| crystal | symmetry | method | bulk modulus B [GPa] |
|---|---|---|---|
| hexagonal intermetallic LaIrAl | #189 | SevenNet-l3i5 (machine-learned potential) | 103 |